Relaxed structures from a DFT study of RuCp2 adsorbed on bare NiSi(010), in the setting Pnma, whose b is the shortest axis

They can include metastable forms and reference structures, such as a clean host or a free molecule. Learned potentials proposed many of the starting structures, and made any amorphous part.

A slab (C10H10Ni40RuSi40), relaxed in r2SCAN+rVV10 with the first 32 atoms held:
101
Lattice="10.1792 0 0 0 11.0949 0 0 0 28" pbc="T T F"
Si 4.181 0.468 5
Si 9.271 0.468 5
Si 1.636 2.305 5
Si 6.726 2.305 5
Ni 5.048 3.819 5
Ni 10.138 3.819 5
Ni 2.503 4.502 5
Ni 7.593 4.502 5
Si 4.181 6.016 5
Si 9.271 6.016 5
Si 1.636 7.853 5
Si 6.726 7.853 5
Ni 5.048 9.367 5
Ni 10.138 9.367 5
Ni 2.503 10.049 5
Ni 7.593 10.049 5
Ni 2.586 1.046 6.674
Ni 7.676 1.046 6.674
Ni 0.041 1.728 6.674
Ni 5.131 1.728 6.674
Si 3.453 3.242 6.674
Si 8.543 3.242 6.674
Si 0.908 5.079 6.674
Si 5.998 5.079 6.674
Ni 2.586 6.593 6.674
Ni 7.676 6.593 6.674
Ni 0.041 7.276 6.674
Ni 5.131 7.276 6.674
Si 3.453 8.79 6.674
Si 8.543 8.79 6.674
Si 0.908 10.627 6.674
Si 5.998 10.627 6.674
Si 4.186 5.85 8.194
Si 9.26 5.855 8.195
Si 1.634 8.024 8.188
Si 6.718 8.023 8.205
Ni 10.104 9.463 8.348
Ni 2.492 10.139 8.343
Si 4.187 0.553 8.395
Si 1.6 2.232 8.395
Si 6.725 2.196 8.431
Ni 5.039 3.722 8.365
Ni 10.108 3.731 8.38
Ni 2.466 4.413 8.354
Ni 7.56 4.403 8.353
Ni 5.009 9.477 8.4
Ni 7.579 10.155 8.379
Si 9.276 0.579 8.464
Ni 2.575 6.608 9.603
Ni 7.673 6.617 9.648
Ni 0.035 7.254 9.62
Ni 5.115 7.262 9.64
Si 0.865 5.149 9.931
Si 5.97 5.166 9.911
Si 3.382 8.714 9.947
Si 8.517 8.724 9.909
Ni 2.587 1.099 10.101
Si 3.483 3.309 10.142
Si 0.951 10.533 10.145
Ni 5.097 1.69 10.202
Si 8.579 3.311 10.17
Si 6.04 10.591 10.202
Ni 7.662 1.096 10.268
Ni 0.034 1.678 10.31
Ni 2.482 4.947 11.489
Ni 7.553 4.916 11.509
Ni 10.09 8.938 11.486
Ni 5.015 8.988 11.472
Si 6.661 2.743 11.613
Si 1.66 2.784 11.647
Ni 4.971 4.172 11.588
Ni 10.062 4.16 11.644
Si 4.29 6.4 11.597
Si 9.342 6.402 11.57
Si 1.679 7.411 11.553
Si 6.815 7.529 11.577
Ni 7.574 9.75 11.609
Si 4.088 0.089 11.657
Ni 2.407 9.633 11.715
Si 9.304 0.117 11.814
H 1.499 0.318 12.495
Ru 0.419 1.595 13.238
C 2.204 0.126 13.376
C 3.605 0.659 13.505
H 3.763 1.732 13.596
H 9.215 4.191 13.915
C 2.166 9.986 14.04
H 7.808 1.913 14.14
H 1.284 9.368 14.143
C 9.586 3.261 14.328
C 4.245 10.843 14.448
C 8.825 2.055 14.477
C 3.415 9.792 14.721
H 5.265 10.954 14.79
C 0.677 3.06 14.954
H 1.479 3.78 15.003
C 9.621 1.111 15.184
H 3.664 8.918 15.305
C 0.706 1.733 15.447
H 9.329 0.112 15.468
H 1.546 1.26 15.934

A slab (C10H10Ni40RuSi40), relaxed in r2SCAN+rVV10 with the first 32 atoms held:
101
Lattice="10.1792 0 0 0 11.0949 0 0 0 28" pbc="T T F"
Si 4.181 0.468 5
Si 9.271 0.468 5
Si 1.636 2.305 5
Si 6.726 2.305 5
Ni 5.048 3.819 5
Ni 10.138 3.819 5
Ni 2.503 4.502 5
Ni 7.593 4.502 5
Si 4.181 6.016 5
Si 9.271 6.016 5
Si 1.636 7.853 5
Si 6.726 7.853 5
Ni 5.048 9.367 5
Ni 10.138 9.367 5
Ni 2.503 10.049 5
Ni 7.593 10.049 5
Ni 2.586 1.046 6.674
Ni 7.676 1.046 6.674
Ni 0.041 1.728 6.674
Ni 5.131 1.728 6.674
Si 3.453 3.242 6.674
Si 8.543 3.242 6.674
Si 0.908 5.079 6.674
Si 5.998 5.079 6.674
Ni 2.586 6.593 6.674
Ni 7.676 6.593 6.674
Ni 0.041 7.276 6.674
Ni 5.131 7.276 6.674
Si 3.453 8.79 6.674
Si 8.543 8.79 6.674
Si 0.908 10.627 6.674
Si 5.998 10.627 6.674
Si 9.274 5.85 8.193
Si 4.182 5.853 8.199
Si 1.631 8.015 8.2
Si 6.72 8.016 8.2
Ni 7.564 4.412 8.344
Si 4.147 0.565 8.421
Si 9.256 0.566 8.411
Si 1.632 2.201 8.436
Si 6.719 2.223 8.414
Ni 5.025 3.729 8.374
Ni 10.124 3.722 8.367
Ni 2.471 4.404 8.351
Ni 5.013 9.472 8.378
Ni 10.1 9.467 8.364
Ni 2.477 10.139 8.379
Ni 7.576 10.143 8.37
Ni 2.582 6.601 9.631
Ni 7.68 6.607 9.633
Ni 0.045 7.245 9.634
Ni 5.125 7.259 9.642
Si 0.884 5.144 9.917
Si 5.982 5.161 9.903
Si 3.409 8.711 9.927
Si 8.519 8.699 9.912
Ni 7.648 1.106 10.221
Ni 0.019 1.688 10.193
Ni 5.087 1.699 10.195
Si 3.417 3.298 10.161
Si 8.615 3.318 10.163
Si 0.882 10.56 10.173
Si 6.031 10.601 10.172
Ni 2.533 1.091 10.275
Ni 4.974 4.138 11.543
Ni 2.451 4.902 11.517
Ni 7.579 4.921 11.5
Ni 10.077 8.924 11.505
Ni 5.035 8.993 11.469
Si 4.121 0.052 11.641
Si 6.699 2.744 11.578
Ni 10.115 4.146 11.617
Si 4.258 6.362 11.572
Si 9.384 6.385 11.605
Si 6.792 7.448 11.586
Si 1.728 7.488 11.561
Ni 2.422 9.728 11.623
Ni 7.514 9.675 11.595
Si 9.166 0.109 11.685
Si 1.629 2.627 11.831
H 1.402 10.798 12.839
Ru 2.636 0.992 13.275
H 9.535 1.834 13.436
C 9.565 0.746 13.503
H 4.315 3.386 13.635
C 0.676 0.059 13.74
H 5.603 1.025 13.737
C 4.652 1.238 14.207
C 3.974 2.497 14.154
C 8.605 0.07 14.381
H 7.58 0.383 14.517
C 0.41 10.072 14.572
H 1.118 9.285 14.799
C 2.82 2.408 14.988
C 9.225 10.101 14.981
C 3.922 0.366 15.071
H 2.111 3.198 15.177
H 4.174 10.439 15.308
C 2.785 1.086 15.522
H 8.756 9.373 15.628
H 2.003 0.69 16.151

A slab (C10H10Ni40RuSi40), relaxed in rev-vdW-DF2 with the first 32 atoms held:
101
Lattice="10.2708 0 0 0 11.1947 0 0 0 28.252" pbc="T T F"
Si 4.219 0.472 5.045
Si 9.354 0.472 5.045
Si 1.651 2.326 5.045
Si 6.787 2.326 5.045
Ni 5.093 3.853 5.045
Ni 10.229 3.853 5.045
Ni 2.526 4.543 5.045
Ni 7.661 4.543 5.045
Si 4.219 6.07 5.045
Si 9.354 6.07 5.045
Si 1.651 7.924 5.045
Si 6.787 7.924 5.045
Ni 5.093 9.451 5.045
Ni 10.229 9.451 5.045
Ni 2.526 10.139 5.045
Ni 7.661 10.139 5.045
Ni 2.609 1.055 6.734
Ni 7.745 1.055 6.734
Ni 0.041 1.744 6.734
Ni 5.177 1.744 6.734
Si 3.484 3.271 6.734
Si 8.62 3.271 6.734
Si 0.916 5.125 6.734
Si 6.052 5.125 6.734
Ni 2.609 6.652 6.734
Ni 7.745 6.652 6.734
Ni 0.041 7.341 6.734
Ni 5.177 7.341 6.734
Si 3.484 8.869 6.734
Si 8.62 8.869 6.734
Si 0.916 10.723 6.734
Si 6.052 10.723 6.734
Si 4.216 5.933 8.289
Si 9.329 5.937 8.288
Si 1.638 8.068 8.281
Si 6.767 8.061 8.301
Ni 5.084 3.771 8.427
Ni 10.196 3.78 8.444
Ni 2.491 4.462 8.422
Ni 7.63 4.453 8.421
Ni 10.199 9.539 8.418
Ni 2.512 10.216 8.411
Ni 7.647 10.229 8.438
Si 4.212 0.548 8.46
Si 9.348 0.574 8.525
Si 6.771 2.226 8.494
Si 1.6 2.262 8.46
Ni 5.055 9.549 8.466
Ni 2.598 6.67 9.738
Ni 7.739 6.68 9.799
Ni 0.031 7.316 9.757
Ni 5.161 7.323 9.794
Si 0.885 5.181 10.016
Si 6.038 5.194 10.004
Si 3.422 8.802 10.036
Si 8.601 8.817 9.996
Ni 2.609 1.111 10.168
Si 3.522 3.339 10.211
Si 8.654 3.324 10.233
Si 0.967 10.637 10.215
Ni 7.739 1.099 10.326
Ni 5.145 1.708 10.265
Si 6.101 10.697 10.252
Ni 0.039 1.693 10.369
Ni 2.509 4.948 11.597
Ni 7.624 4.875 11.613
Ni 10.18 9.082 11.583
Ni 5.06 9.153 11.567
Si 4.123 0.137 11.746
Si 6.729 2.696 11.732
Si 1.682 2.778 11.735
Ni 5.034 4.149 11.681
Ni 10.16 4.144 11.724
Si 4.346 6.368 11.732
Si 9.421 6.376 11.688
Si 1.677 7.527 11.678
Si 6.863 7.68 11.704
Ni 7.644 9.889 11.695
Ni 2.434 9.755 11.809
Si 9.382 0.157 11.911
H 1.502 0.333 12.565
Ru 0.418 1.615 13.345
C 2.205 0.17 13.47
C 3.603 0.72 13.598
H 3.755 1.804 13.677
H 9.264 4.192 14.065
C 2.188 10.121 14.139
H 7.884 1.88 14.276
H 1.309 9.488 14.252
C 9.653 3.258 14.469
C 4.259 11.018 14.549
C 8.91 2.034 14.607
C 3.441 9.949 14.825
H 5.284 11.149 14.895
C 0.665 3.068 15.084
H 1.46 3.807 15.139
C 9.73 1.089 15.296
H 3.706 9.076 15.419
H 9.453 0.075 15.573
C 0.72 1.73 15.56
H 1.575 1.263 16.044

A slab (C10H10Ni40RuSi40), relaxed in vdW-DF2 with the first 32 atoms held:
101
Lattice="10.5823 0 0 0 11.5342 0 0 0 29.1088" pbc="T T F"
Si 4.347 0.486 5.198
Si 9.638 0.486 5.198
Si 1.701 2.396 5.198
Si 6.992 2.396 5.198
Ni 5.248 3.97 5.198
Ni 10.54 3.97 5.198
Ni 2.602 4.68 5.198
Ni 7.894 4.68 5.198
Si 4.347 6.254 5.198
Si 9.638 6.254 5.198
Si 1.701 8.164 5.198
Si 6.992 8.164 5.198
Ni 5.248 9.738 5.198
Ni 10.54 9.738 5.198
Ni 2.602 10.447 5.198
Ni 7.894 10.447 5.198
Ni 2.688 1.087 6.938
Ni 7.98 1.087 6.938
Ni 0.043 1.796 6.938
Ni 5.334 1.796 6.938
Si 3.59 3.37 6.938
Si 8.881 3.37 6.938
Si 0.944 5.28 6.938
Si 6.236 5.28 6.938
Ni 2.688 6.854 6.938
Ni 7.98 6.854 6.938
Ni 0.043 7.564 6.938
Ni 5.334 7.564 6.938
Si 3.59 9.138 6.938
Si 8.881 9.138 6.938
Si 0.944 11.048 6.938
Si 6.236 11.048 6.938
Si 4.318 6.204 8.624
Si 9.585 6.2 8.602
Si 1.673 8.215 8.617
Si 6.956 8.208 8.626
Ni 2.61 10.443 8.641
Si 4.323 0.49 8.664
Si 9.608 0.495 8.674
Si 1.664 2.401 8.666
Si 6.962 2.383 8.684
Ni 5.258 3.976 8.66
Ni 10.538 3.977 8.656
Ni 2.605 4.627 8.682
Ni 7.887 4.631 8.651
Ni 5.251 9.798 8.7
Ni 10.539 9.792 8.669
Ni 7.901 10.448 8.653
Ni 10.571 7.52 10.245
Ni 2.645 6.886 10.294
Ni 7.949 6.911 10.329
Ni 5.314 7.516 10.321
Si 3.576 9.041 10.326
Si 8.863 9.088 10.344
Ni 2.673 1.146 10.432
Ni 0.018 1.742 10.428
Si 3.63 3.317 10.425
Si 8.903 3.344 10.407
Si 0.915 5.337 10.353
Si 6.262 5.34 10.358
Si 0.975 11.099 10.405
Si 6.312 11.11 10.429
Ni 7.992 1.158 10.473
Ni 5.313 1.733 10.462
Ni 2.59 4.752 11.823
Ni 5.216 9.715 11.806
Ni 10.495 9.702 11.826
Ni 5.236 4.058 11.914
Ni 7.875 4.715 11.902
Ni 2.537 10.243 11.897
Ni 7.921 10.416 11.936
Ni 10.481 4.065 11.953
Si 4.358 6.198 12.046
Si 9.64 6.232 12.034
Si 4.245 0.284 12.076
Si 6.963 2.573 12.08
Si 1.682 2.657 12.066
Si 1.578 8.116 12.065
Si 6.995 8.277 12.061
Si 9.688 0.37 12.286
H 1.599 0.193 13.357
Ru 0.384 1.74 13.855
H 3.8 1.984 13.92
C 3.749 0.897 13.968
C 2.399 0.237 14.123
H 9.326 4.238 14.549
C 4.575 0.247 14.998
H 8.166 1.854 15.016
C 9.805 3.389 15.006
C 2.526 10.756 15.066
H 5.604 0.511 15.198
C 9.175 2.123 15.286
H 1.759 10.034 15.309
C 0.535 3.374 15.593
H 1.25 4.181 15.562
C 3.855 10.78 15.613
C 10.106 1.316 15.994
C 0.732 2.095 16.168
H 9.94 0.315 16.356
H 4.23 10.092 16.356
H 1.63 1.753 16.657
